First-principles data

MACE-MPA-0 (machine-learned potential) gives C substituting for N (next to 3 Nb and 3 Zr) in HfZr2NbN4 [P-6m2] (1 in 16) a substitutional energy of 1.63 eV.
PBEsol predicts that As incorporated on the Si sublattice (As_Si) in tetragonal dizirconium silicide [I4/mcm] (1-in-8 replacement) has a substitutional energy of -0.62 eV.
PET-OMat-S+D3(BJ) (machine-learned potential) gives Zn incorporated on the Ga sublattice (Zn_Ga) (next to 1 Ga and 3 Te) in hexagonal ordered GaTe0.5Se0.5 [P63mc] (1-in-16 replacement) a substitutional energy of 0.54 eV.
PBE gives Al incorporated on the Y sublattice (Al_Y) (site 3 of 3) in rhombohedral Y3Sc4N7 [R3m] (1-in-9 replacement) (remark: doubtful: it includes the strain energy of another functional's geometry) a substitutional energy of 2.30 eV.
PBE predicts that Bi incorporated on the Mg sublattice (Bi_Mg) in tetragonal KMgAs [P4/nmm] (1-in-8 replacement) has a substitutional energy of 2.60 eV.
LDA gives Y incorporated on the Ca sublattice (Y_Ca) in cubic calcium hydride fluoride [F-43m] (1-in-8 replacement) (remark: doubtful: it includes the strain energy of another functional's geometry) a substitutional energy of 1.13 eV.
SevenNet-l3i5 (machine-learned potential) gives Cr incorporated on the Mn sublattice (Cr_Mn) in tetragonal MnFe2Al [I4/mmm] (1-in-8 replacement) a substitutional energy of -0.16 eV.
PET-OMat-S (machine-learned potential) predicts that Bi incorporated on the Sn sublattice (Bi_Sn) (site 2 of 3) in rhombohedral ordered Sn0.3Si0.7 [R3m] (1-in-12 replacement) has a substitutional energy of 1.00 eV.
MACE-MPA-0+D3(BJ) (machine-learned potential) predicts that Sn incorporated on the Bi sublattice (Sn_Bi) (site 1 of 2) in rhombohedral ordered BiGa0.5Al0.5O3 [R3] (1-in-8 replacement) has a substitutional energy of 0.43 eV.
PBE gives As incorporated on the Si sublattice (As_Si) in tetragonal LaMn2Si2 [I4/mmm] (1-in-10 replacement) a substitutional energy of -0.50 eV.
LDA gives Ga incorporated on the Ge sublattice (Ga_Ge) (next to 1 S and 2 Se) in monoclinic ordered Sn0.25Ge0.75S0.25Se0.75 [Pm] (1-in-12 replacement) (remark: doubtful: it includes the strain energy of another functional's geometry) a substitutional energy of 0.22 eV.
rev-vdW-DF2 predicts that Si substituting for N (site 2 of 2) in BN [P-6m2] (1 in 18) has a substitutional energy of 8.54 eV.
MACE-MPA-0 (machine-learned potential) gives In incorporated on the Sb sublattice (In_Sb) in cubic Ti3Sb [Pm-3n] (1-in-8 replacement) a substitutional energy of 1.11 eV.
PBEsol predicts that N incorporated on the C sublattice (N_C) in B1 vanadium monocarbide (1-in-16 replacement) has a substitutional energy of -1.46 eV.
PET-MAD-S 1.6 (machine-learned potential) predicts that As incorporated on the Si sublattice (As_Si) (10-fold site) in rhombohedral RuPdSi4 [R-3m] (1-in-16 replacement) has a substitutional energy of 0.50 eV.
LAK gives As substituting for Se (site 3 of 4) in Hf2ZrS2Se4 [P3m1] (1 in 16) (remark: doubtful: it includes the strain energy of another functional's geometry) a substitutional energy of 2.63 eV.